monoclinic SnCu2Te2S (Cc) by DFT (PBEsol) → cell volume per atom 24.8 Å3/atom
1T-PtSe2 (P-3m1), Al substituting for Pt, 1 in 9 by PET-OMat-S (machine-learned potential) (remark: doubtful: it includes the strain energy of another functional's geometry) → substitution energy E_sub -0.64 eV
ZrCo2P2, (100) film, about 7 Å thick (on the ordered crystal's own axes), with Cu for the outermost Co by HSE12 (remark: doubtful) → E_vac − EF 4.58 eV
monoclinic Ge2SnCl7F (Cm) by r²SCAN+rVV10 → cell volume per atom 25.2 Å3/atom
rhombohedral ordered Ba2Si0.5Ge0.5 (R-3m), V_Ba^0 (next to 3 Ge and 1 Si), 24 atoms per supercell by WC (remark: doubtful) → net magnetic moment of the simulation cell (spin only) 0.000 μ_B, maximum site-projected spin moment 0.000 μ_B
monoclinic ordered Rb0.5K0.5InSbH (Pm) by PBEsol0 (remark: doubtful: it includes the strain energy of another functional's geometry) → KInSbH–RbInSbH mixing energy (R3m endmembers as reference) 0.265 meV/atom
cubic InAgIrMg (F-43m) by DFT (PBEsol) → DOS within ~0.2 eV of EF 0.398 states/eV per atom, average electron speed at the Fermi level 7.946 10⁵ m/s, Hill-averaged shear modulus GH 32.00 GPa, polycrystalline Young's modulus (Hill) 88.76 GPa, elastic constant C11 139.6 GPa, elastic constant C12 126.3 GPa
tetragonal CoTa2 (I4/mcm), Bi_Ta, 1/16 substitution by WC → DOS within ~0.4 eV of EF 0.957 states/eV per atom
(10-10) trigonal IrNaRb2Br6 surface (P-3m1), d_slab = 19.1 Å by DFT (PBEsol) → surface energy σ 0.09 J m⁻²
gamma-Ti3O5 by PBEsol+DMFT → largest screened d-shell local moment in the paramagnetic phase 0.430 μ_B, largest unscreened (instantaneous) d-shell local moment 1.337 μ_B
hexagonal RhSrAs (P63/mmc), Sr_i^0, 24 atoms per supercell by DFT (PBEsol) → DOS within ~0.4 eV of EF 0.650 states/eV per atom
(10-10) rhombohedral Cu5Mg surface (R32), d_slab = 7.8 Å by r2SCAN meta-GGA → DOS within ~0.2 eV of EF 0.321 states/eV per atom
Co3Ru2, (001) film, thickness ≈ 13 Å, indexed as {110} in the underlying cubic cell, Ir substituted for the outermost Ru by vdW-DF-C09 → DOS within ~0.2 eV of EF 1.555 states/eV per atom, spin polarization ratio near the Fermi energy -17.93 %, maximum site-projected spin moment 1.420 μ_B
AuAl (P4/nmm), (100) surface, 10.6 Å film by r2SCAN meta-GGA → E_vac − EF 4.57 eV
delta′-Ti2N, Si_Ti, 12.5% Si-doped by MS2 → DOS within ~0.4 eV of EF 0.499 states/eV per atom
beta-MoZnO4, Mn_Mo, 1/4 substitution by HSE06 hybrid DFT → lattice constant a 4.667 Å, lattice constant b 5.716 Å, c 4.893 Å, average bond length at the dopant site (4 nearest neighbors) 1.867 Å, volumetric strain based on volume per atom -1.041 %